Computed values

- KAgCuSbS4 (I-4), (101) surface: r²SCAN+rVV10 surface formation energy 0.34 J m⁻²
- Pb7PdTi16O40 (Amm2), (010) surface: r2SCAN surface formation energy 0.78 J m⁻²
- HfTiO4 (P2/c), (011) surface: r2SCAN surface formation energy 1.43 J m⁻²
- Mg23GeN16 (P1, #1), (001) surface: r2SCAN surface formation energy 1.27 J m⁻²
- ZnCo2W (Fm-3m, #225), (111) surface: r2SCAN surface formation energy 2.86 J m⁻²
- Cs4ZnSe3 (P21/m), (10-1) surface: r2SCAN surface formation energy 0.16 J m⁻²
- ThRuInH2 (P63/mmc), (10-12) surface: PBEsol surface formation energy 1.09 J m⁻²
- W5N8 (P6_3/mmc, #194), (10-13) surface: r2SCAN surface formation energy 1.69 J m⁻²
- V3Hf2Si (P6_3/mmc, #194), (11-20) surface: r2SCAN surface formation energy 2.01 J m⁻²
- SnRa3O (P6_3/mmc, #194), (11-21) surface: r2SCAN surface formation energy 0.48 J m⁻²
- Au2Ba2Si (Cmcm, #63), (010) surface: r2SCAN surface formation energy 0.25 J m⁻²
- Ni2LaSbP (P4/nmm, #129), (101) surface, spin-paired calculation: r2SCAN surface formation energy 1.05 J m⁻²
- In3Tl2KTe2Se4 (I4/mcm, #140), (110) surface: r²SCAN+rVV10 surface formation energy 0.30 J m⁻²
- Co3Sc2Si (P6_3/mmc, #194), (11-22) surface: r2SCAN surface formation energy 2.06 J m⁻²
- Ti2Ge3Si (C2), (13-1) surface: r2SCAN surface formation energy 1.45 J m⁻²
- IrRhSb (Pnma, #62), (001) surface: r2SCAN surface formation energy 1.20 J m⁻²
- Ca4Sb3 (I-43d, #220), (110) surface: r2SCAN surface formation energy 0.67 J m⁻²
- LiHTeO4 (Pc), (001) surface: r²SCAN+D4 surface formation energy 0.81 J m⁻²
- Pt14CuGe (R3m), (0001) surface: PBEsol surface formation energy 1.60 J m⁻²
- NaCaSbO4 (Pnma), (110) surface: r2SCAN surface formation energy 1.09 J m⁻²
- Ni4ScSi (P6_3/mmc, #194), (11-22) surface, spin-paired calculation: r2SCAN surface formation energy 1.92 J m⁻²
- Cu2RuNi9 (P-3m1, #164), (10-10) surface: r2SCAN surface formation energy 2.34 J m⁻²
- KScC2O6 (R-3, #148), (01-12) surface: r2SCAN surface formation energy 0.49 J m⁻²
- Hf3N4 (Cmcm, #63), (001) surface: r2SCAN surface formation energy 1.53 J m⁻²